Simulation summary

At the r²SCAN level, a Pb substitutional on Al (Pb_Al) (14-fold site) in Al3Ni2Pt [No. 123] (1 in 12) (remark: doubtful) shows a substitution energy of 2.96 eV.
At the AM05 level, a Hf substitutional on Y (Hf_Y) in tetragonal Si2Y (1 in 10) (remark: doubtful: it includes the strain energy of another functional's geometry) shows a substitution energy of 1.30 eV.